{"compound": "LiSiSe", "space_group": "P-3m1, No. 164", "method": "DFT-HSE06", "calculated least direct gap [eV]": 1.18, "calculated band gap with spin-orbit coupling [eV]": 1.08}
{"compound": "Cs2Sc(HPO3)2F", "space_group": "P-3m1, No. 164", "method": "DFT-HSE06", "calculated least direct gap [eV]": 6.66}
{"compound": "Pd2HfSe2S4", "space_group": "P-3m1, No. 164", "method": "DFT-HSE06", "calculated least direct gap [eV]": 1.29}
{"compound": "CuGa3P2S2", "space_group": "Pm", "method": "DFT-HSE06", "calculated least direct gap [eV]": 1.11, "calculated band gap with spin-orbit coupling [eV]": 1.11}
{"compound": "Ta5Nb3O12", "space_group": "R-3", "method": "DFT-HSE06", "calculated least direct gap [eV]": 0.92, "calculated band gap with spin-orbit coupling [eV]": 0.81, "density [g/cm³]": 8.42, "energy above competing phases [meV/atom]": 2}
{"compound": "La3CI6", "space_group": "P-1, No. 2", "method": "DFT-HSE06", "calculated least direct gap [eV]": 1.25}
{"compound": "tantalum trifluoride", "space_group": "C2/m, No. 12", "method": "r²SCAN+rVV10", "calculated least direct gap [eV]": 1.67}
{"compound": "VW2Se2S2", "space_group": "P-1, No. 2", "method": "DFT-HSE06", "calculated least direct gap [eV]": 0.76}
{"compound": "Ba3V2S8", "space_group": "I-43d, No. 220", "method": "DFT-HSE06", "calculated least direct gap [eV]": 2.55}
{"compound": "SiC", "space_group": "Pnnm", "measured": "SiC (3C, F-43m): smallest direct gap = 5.8 eV (X5v-X1c critical point transition, assigned with band calculation, reflectivity)", "method": "DFT-HSE06", "calculated least direct gap [eV]": 3.75}
{"compound": "NaBiTe2", "space_group": "Fd-3m", "method": "DFT-HSE06", "calculated least direct gap [eV]": 1.99}
{"compound": "Bi2HfO4S", "space_group": "P4/mmm, No. 123", "method": "DFT-HSE06", "calculated least direct gap [eV]": 2.17}
{"compound": "BaLa2Se4", "space_group": "I-42d", "method": "DFT-HSE06", "calculated least direct gap [eV]": 2.61, "density [g/cm³]": 6.09, "energy above competing phases [meV/atom]": 12}
{"compound": "lithium chloride", "space_group": "F-43m, No. 216", "measured": "LiCl (Fm-3m): band gap = 9.5 eV (approximate, exciton absorption not clearly separated, optical absorption)", "method": "DFT-r2SCAN", "calculated least direct gap [eV]": 6.71}
{"compound": "KCuCdTe2", "space_group": "Pnma, No. 62", "method": "DFT-HSE06", "calculated least direct gap [eV]": 1.27, "density [g/cm³]": 5.17, "energy above competing phases [meV/atom]": 44}
{"compound": "HgZn2Se3", "space_group": "Imm2", "method": "DFT-HSE06", "calculated least direct gap [eV]": 1.31, "calculated band gap with spin-orbit coupling [eV]": 1.20}
{"compound": "weissbergite (thallium antimony sulfide)", "measured": "smallest direct gap = 1.69 eV (300 K, reflectivity), band gap = 1.67 eV (direct)", "method": "DFT-HSE06", "calculated least direct gap [eV]": 2.09, "calculated band gap with spin-orbit coupling [eV]": 2.00}
{"compound": "SrSnS2", "space_group": "Pm, No. 6", "method": "DFT-HSE06", "calculated least direct gap [eV]": 1.04}
{"compound": "MgCdSb2", "space_group": "P2_12_12_1, No. 19", "method": "r²SCAN+rVV10", "calculated least direct gap [eV]": 0.88}
{"compound": "beta-KSiH3", "space_group": "Pnma", "method": "DFT-HSE06", "calculated least direct gap [eV]": 2.83}
{"compound": "Co3RhSn3Ge3Te6", "space_group": "R-3, No. 148", "method": "DFT-HSE06", "calculated least direct gap [eV]": 0.96}
{"compound": "Ca2PbO4", "space_group": "P-62m", "method": "DFT-HSE06", "calculated least direct gap [eV]": 3.09}
{"compound": "ZnGaPS", "space_group": "R3m", "method": "DFT-HSE06", "calculated least direct gap [eV]": 2.85, "calculated band gap with spin-orbit coupling [eV]": 2.75}
{"compound": "manganese silicon nitride", "space_group": "I-42d, No. 122", "method": "DFT-HSE06", "calculated least direct gap [eV]": 3.82}
{"compound": "Ca3YCoHf6Ti5O28", "space_group": "P1", "method": "DFT-HSE06", "calculated least direct gap [eV]": 4.15, "calculated band gap with spin-orbit coupling [eV]": 4.02}
{"compound": "LiAgTe", "space_group": "F-43m", "method": "DFT-HSE06", "calculated least direct gap [eV]": 1.65}
{"compound": "mercuric sulfide", "space_group": "C2/c, No. 15", "measured": "HgS (hexagonal, P3121): band gap = 2.0 eV (300 K)", "method": "DFT-HSE06", "calculated least direct gap [eV]": 2.61}
{"compound": "Sr3V3Mo4S14F3", "space_group": "P-6, No. 174", "method": "DFT-HSE06", "calculated least direct gap [eV]": 1.59}
{"compound": "Cu4Al4Si7P12Se4", "space_group": "P-4, No. 81", "method": "DFT-HSE06", "calculated least direct gap [eV]": 1.79, "calculated band gap with spin-orbit coupling [eV]": 1.76, "density [g/cm³]": 3.44, "energy above competing phases [meV/atom]": 17}
{"compound": "SrCa2GeS4", "space_group": "Cm", "method": "DFT-HSE06", "calculated least direct gap [eV]": 1.73}
{"compound": "Mg3Zn9As8", "space_group": "I2_12_12_1, No. 24", "method": "DFT-HSE06", "calculated least direct gap [eV]": 1.31}
{"compound": "Cs2AgNbSe4", "space_group": "Fddd, No. 70", "method": "DFT-HSE06", "calculated least direct gap [eV]": 2.80, "calculated band gap with spin-orbit coupling [eV]": 2.65}